Computed values

- OH-terminated amorphous HfO2 (6.7 OH nm⁻²), tetrakis(dimethylamido)hafnium adsorbed on a full inhibitor layer of CF3COOH (bound by CF3COOH + OH* → C2O2F3* + H2O; 4.2 per nm²), A = 1.19 nm² per cell: rev-vdW-DF2//r2SCAN+rVV10 (remark: not checked against measurements; one patch of a glass that a learned potential made) energy change on adsorption of the intact molecule (negative if bound) -0.59 eV
- pristine TiN(100), inhibitor layer of benzoic acid (bound by PhCOOH → C7H5O2* + ½ H2), A = 1.78 nm² per cell: r2SCAN+rVV10 (remark: this method missed its lab check on layers' densities and losses; its electronic state is in doubt) ΔE per molecule added, θ = 0 → 0.6 nm⁻² -2.67 eV
- methylated amorphous SiO2 (a model of SiOCH), with 2.8 Si-CH3 and 1.4 OH per nm², reaction O-H* + Co(iPr-amd)2 → O-Co(iPr-amd)* + HiPr-amd (Co(iPr-amd)2 = bis(N,N'-diisopropylacetamidinato)cobalt) at a full inhibitor layer of (dimethylamino)trimethylsilane (bound by SiMe3(NMe2) + H* → SiC3H9* + C2H7N; 0.7 per nm²), 1.45 nm² cell, gas at 10 Pa: transition-state theory on r2SCAN+rVV10 (remark: not checked against measurements; from a constrained structure, not a true saddle; its electronic state is in doubt; one patch of a glass that a learned potential made; the slab may have a lower form; with estimated vibrations) base-10 logarithm of the reverse rate coefficient in s⁻¹ at 250 °C 12.0
- bare tungsten(110), reaction C8H10N* + H2 → PhNMe2 + H* at a full inhibitor layer of N,N-dimethylaniline (bound by PhNMe2 → C8H10N* + ½ H2; 2.0 per nm²), A = 1.48 nm² per cell: rev-vdW-DF2//r2SCAN+rVV10 (remark: r2SCAN+rVV10 missed its lab check on layers' densities and losses) E_a from the adsorbed state 0.51 eV, transition-state energy relative to the separated reactants 0.45 eV, largest local barrier along the path, from an on-path minimum 1.78 eV